When Y migration by the vacancy mechanism in OsAl (Pm-3m) (on Os's site, paired with a vacancy of Os, rich limits set by the pure elements or spontaneous vacancies, ignoring other compounds) is calculated with PBEsol on r2SCAN geometries (remark: the same calculation in r2SCAN missed its lab check; an upper bound; diffusion in real samples may be far faster), the activation energy of diffusion with equilibrium vacancies, Os-rich is 4.08 eV and the activation energy of diffusion with equilibrium vacancies, Al-rich is 3.37 eV.
When the reaction AlH(CH3)2* → AlH(CH3)* + CH3* on Al/Sc-terminated Al3Sc(111) precovered with 2.5 (MeCp) per nm² (2.03 nm² of surface per periodic cell) is calculated with rev-vdW-DF2 (remark: this method missed its lab check on clean surfaces' barriers; the surface itself rearranges; may include a further rebuilding of the surface; the clean surface's cell may differ in width), the ΔEa,app (covered − clean), with gas-phase reference states is 0.50 eV.
When the Rh_Cu-N_i pair in cubic Cu (Fm-3m) (supercell with 108 lattice sites) is calculated with PBEsol on rescaled r2SCAN geometries (remark: not checked against measurements; only an order of magnitude, with no vibrational entropy), the log10 of the equilibrium association constant K = [XY]/([X][Y]) in dilute solution at 100 °C (pair and free-solute concentrations per host atom) is 2.9 and the log10 of the equilibrium association constant K = [XY]/([X][Y]) in dilute solution at 400 °C (pair and free-solute concentrations per host atom) is 2.0.
When Ga_In-V_In in c-In2O3 (on In bonded to 6 O at 2.19 Å on average and In bonded to 6 O at 2.19 Å on average, magnetization 2 μB per cell at charge +1 and 1 μB per cell at charge 0) is calculated with DD-r2SCAN (remark: the same atoms are lower as another defect; such values missed their lab check), the E(q = +1, Req of q = 0) − E(q = +1, Req of q = +1) is 1.07 eV, the SHR in charge state +1, from the geometry of charge state 0 is 34, the effective phonon energy at charge +1, +1/0 configuration coordinate is 28 meV, the E(q = 0, Req of q = +1) − E(q = 0, Req of q = 0) is 1.18 eV, the SHR in charge state 0, from the geometry of charge state +1 is 34 and the effective phonon energy at charge 0, +1/0 configuration coordinate is 31 meV.
When the band of the O-H stretch of hydrogen-bonded OH bonded to Si (one mode per cell) at the reacting site after the step O-HfCl3* + H2O2 → O-HfCl2(OOH)* + HCl (earlier: HfCl4 binds at O-H and loses Cl as HCl) on low-cristobalite SiO2(101) (single-silanol coverage: 4.9 nm⁻²) (cell covering 1.6 square nanometres) is calculated with rev-vdW-DF2 (remark: such values missed their lab check in r2SCAN+rVV10; the product may have lower forms), the ω_harm is 3400 1/cm.
We ran r2SCAN+rVV10 on rescaled r2SCAN geometries on O bound to the Si vacancy in cubic cobalt silicide CoSi2 (Fm-3m) (O with 1 Si and 2 Co neighbors) (remark: not checked against measurements) and found that its vacancy trapping energy of interstitial oxygen neglecting zero-point energy (positive when trapping is favorable) is 0.42 eV and its energy released when the vacancy captures an interstitial O atom (positive if exothermic, with r²SCAN zero-point correction) is 0.41 eV.
We ran r²SCAN on a Ga atom (with a share of the trapped electrons; neighbours O at 1.88, 1.95 and 1.99 Å; nearest metal Ga at 2.55 Å; 1.69 Å from the defect) at an O vacancy (charge 0; the missing O was bonded to 1 In and 2 Ga; nearest metals Ga at 1.5 Å, Ga at 1.7 Å, In at 2.3 Å, In at 3.5 Å and In at 3.6 Å) in amorphous oxide of In and Ga in the atomic ratio 1:1 (remark: such values missed their lab check; a learned potential made the glass) and found that its ⁷¹Ga quadrupolar coupling constant C_Q is -19.1 MHz and its EFG asymmetry parameter η is 0.24.
We ran r²SCAN on Si on Hf's site next to Si on Hf's site in monoclinic HfO2 (P21/c) (charge -2, atom: Si with 3 O at 1.76 to 1.81 Å, part of the defect) and found that its ground-state q_Bader(Si) is 1.81 e.
When a Cu_Ga center in 3C-GaP (charge 0, spin 1, about C3v symmetry, nucleus: Ga with 4 P at 2.34 to 2.37 Å, 3.9 Å from the atom with the most spin, mean of 3 alike) is calculated with HSE (remark: sensitive to the k-mesh), the local spin population from Voronoi analysis is -0.001 electrons, the Ns↑ − Ns↓ in the atom's PAW sphere is -0.003 electrons, the p-projected spin magnetization within the atom's PAW sphere is -0.005 electrons and the Nd↑ − Nd↓ in the atom's PAW sphere is 0.006 electrons.
We ran HSE on Ag on Zn's site next to Li on Zn's site in wurtzite ZnO (P63mc) (charge -1, spin 1/2, about Cs symmetry, nucleus: Ag with 4 O at 2.02 to 2.31 Å, part of the defect and with the most spin) and found that its local spin population from Voronoi analysis is 0.435 electrons, its Ns↑ − Ns↓ in the atom's PAW sphere is 0.006 electrons, its p-projected spin magnetization within the atom's PAW sphere is 0.002 electrons and its Nd↑ − Nd↓ in the atom's PAW sphere is 0.402 electrons.
We ran r²SCAN on Mn_W-V_W in bcc W (most stable configuration on the diffusion path) (remark: the same calculation in PBEsol missed its lab check) and found that its minimum principal component of the elastic dipole tensor (positive = expansive) is -15.6 eV, its P2, elastic dipole tensor eigenvalue with P1 ≤ P2 ≤ P3 (positive for expansion) is -14.4 eV and its maximum eigenvalue of the elastic dipole tensor Pij (positive = expansive) is -14.4 eV.
We ran RPBE ΔSCF on r2SCAN+rVV10 geometries on a Cl atom (bonded to 3 Pt of the surface; one of 2 alike) of the adsorbed product of the step WCl4* → WCl3* + Cl* (earlier: WCl5 dissociates at its bond to Cl) on bare Pt(111) (coverage 0.94 per nm²) (remark: its lab check passed, but had no case like this; the program warned about the relaxation's electronic state; the product may have lower forms) and found that its binding energy of the Cl 2p3/2 photoemission line (zero at the Fermi level, calibrated using one measured line) is 198.40 eV.
We ran r2SCAN+rVV10 on Lu-doped polar orthorhombic HfO2 (Pca2₁) with Lu on 6.25% of cation sites and charge-compensating vacancies on 1.56% of O sites ((111) thin film, in-plane biaxial strain +2%, one Hf30Lu2O63 quasirandom supercell, homogeneous ferroelectric switching with the path passing through the tetragonal polymorph) (remark: this method missed its lab check; real films switch at far lower fields) and found that its intrinsic coercive field from max. dE/dP along the path, forward switching is 10.8 MV/cm and its intrinsic coercive field from the maximum slope of the switching path, backward is 11.4 MV/cm.
We ran r2SCAN molecular dynamics on the B knock-on in cubic BN (F-43m) (primary knock-on atom with 4 bonds to N, initial kinetic energy 117 eV, directed along [0.27 -0.77 1], 48° from head-on with a bonded neighbor, aimed 0.6 Å wide of the B atom 2.5 Å ahead, one 184-atom simulation at 0 K) and found that its ΔE_pot at 1.98 fs (relative to the pristine crystal) is 8.57 eV, its ΔE_pot at 2.99 fs (relative to the pristine crystal) is 14.27 eV, its ΔE_pot at 4.57 fs (relative to the pristine crystal) is 32.88 eV, its ΔE_pot at 6.99 fs (relative to the pristine crystal) is 34.05 eV, its ΔE_pot at 10.09 fs (relative to the pristine crystal) is 35.92 eV and its ΔE_pot at 15.13 fs (relative to the pristine crystal) is 44.20 eV.
When B on Ga's site in wurtzite GaN (P63mc) (neutral) is calculated with r2SCAN + T-matrix (remark: not checked against measurements), the minimum resonant phonon-scattering frequency, sharp or broad, from the phase shifts δ(ω) is 7.6 THz.
When a neutral Te atom on Si's site in clean Si(001)-2×1, strained by +3.0% in its plane (2.51 nm² cell) is calculated with RPBE//r2SCAN+rVV10 (remark: r2SCAN+rVV10 missed its lab check; its electronic state is in doubt), the segregation energy from the ninth to the third atomic layer (between the dimer rows), negative if favourable is -0.79 eV, the segregation energy from layer 9 to layer 4 (between dimer rows), negative if favorable is -0.68 eV and the segregation energy from layer 9 to layer 6, negative if favorable is -0.39 eV.
When a free-standing (111) film of 6 cation layers cut from polar orthorhombic (Pca21) ZrO2 (polar axis c, 1×2 cell, with 2 × (OH⁻ added on the positive face and H⁺ added on the negative face), doped with 2 La for Zr and 1 O vacancy per 92 Å² cell, dopants in the outermost cation layer at the polarization's positive face) is calculated with r2SCAN on r2SCAN+rVV10 geometries (remark: the same calculation in r2SCAN+rVV10 missed its lab check), the segregation energy E_seg relative to the centre of the film (negative if favourable) is -2.026 eV per La.
When interstitial nitrogen just below the aluminum-terminated (110) surface of Al3Ti (N: 1.4 at./nm², strongest-binding site ≤ 2.15 Å deep) is calculated with rev-vdW-DF2, the vertical offset of N above the highest atoms of the clean substrate is -2.61 angstrom, the r(N–nearest Ti) is 1.97 angstrom, the r(N–nearest Al) is 1.99 angstrom and the Bader charge on N is -2.27 e.
We ran r2SCAN+rVV10 on polar orthorhombic HfO2 (space group Pca2_1) with 3.12% of the cations replaced by Ba and 6.25% by Ta (fully relaxed, one Hf29Ta2BaO64 SQS, uniform switching through the tetragonal P4_2/nmc structure) (remark: this method missed its lab check; real films switch at far lower fields) and found that its intrinsic coercive field from max. dE/dP along the path, forward switching is 15.0 MV/cm and its intrinsic coercive field from the maximum slope of the switching path, backward is 15.5 MV/cm.
When the O atom (of those within 4 Å) whose 1s level changes most at an O vacancy holding one H (charge -1; with two electrons trapped on metals) in amorphous oxide of In and Ga in the atomic ratio 3:1 is calculated with HSE06 on r2SCAN geometries (remark: such values missed their lab check; a learned potential made the glass; most sites may ionize in a larger cell; some sites aren't minima in HSE06; some sites include a lasting rearrangement of the glass; most sites are probably less stable than at charge +1), the mean abs(C_Q) of ¹⁷O over 18 sites is 3.94 MHz, the minimum magnitude of the ¹⁷O quadrupolar coupling constant C_Q over 18 sites is 1.64 MHz, the largest absolute ¹⁷O NQCC (C_Q) of 18 oxygen sites is 6.35 MHz, the spread (1 s.d.) in the absolute value of the nuclear quadrupole coupling constant C_Q of ¹⁷O among 18 sites is 1.52 MHz, the mean abs(C_Q) of ¹⁷O bonded to 2 In and 1 Ga (5 sites) is 4.98 MHz and the size of the quadrupole coupling C_Q of ¹⁷O, mean over the 7 sites where it's bonded to 3 In is 4.38 MHz.
When the gas-phase dissociation InCl3(OMe2) → InCl3 + Me2O is calculated with CCSD(T)//ωB97X-D3(BJ) (remark: not checked against measurements), the bond strength (BDE, 0 K) is 1.09 eV.
When the oxidative addition of H2S to Ir(acac)(CO)2 to form IrH(acac)(SH)(CO)2 in the gas phase (acac: acetylacetonate) is calculated with ωB97X-D3(BJ), the Hirshfeld atomic charge on iridium in reactant 1 is 0.09 e, the bond distance d(S–H) (reactant 2, reacting bond) is 1.34 angstrom, the S-H Mayer BO (reacting bond, reactant 2) is 0.99 and the Hirshfeld charge of the sulfur atom in the second reactant is -0.13 e.
When gaseous WH(SiHF2)Cp2 is calculated with ωB97X-D3(BJ), the total dipole moment is 6.18 D.
When a Br atom (no bond to the surface; accepting 2 H bonds from O) of reacted HBr (split into Br (with no bond to the surface) and H (on O)) on hydroxylated anatase TiO2(001), with 4.7 terminal OH per nm² (coverage 0.78 per nm²) is calculated with r2SCAN ΔSCF on r2SCAN+rVV10 geometries (remark: its lab check passed, but had no case like this; the real surface's full reconstruction is left out; other products may be lower), the BE(Br 3d5/2) relative to E_vac of the surface prior to adsorption (single-line experimental calibration) is 72.83 eV.